r2SCAN on HSE06 geometries gives the (V_N–C_B) defect complex in cubic BN (charge +1, spin 1/2, about C3v symmetry, nucleus: B with 4 N at 1.55 to 1.58 Å, 2.46 Å from the atom with the most spin, mean of 3 alike) (remark: in a test radical the isotropic part was over 25% off the all-electron value) an isotropic ¹¹B hyperfine coupling a of 19.4 MHz and an axial ¹¹B hyperfine coupling b (A∥ = a + 2b) of 2.42 MHz.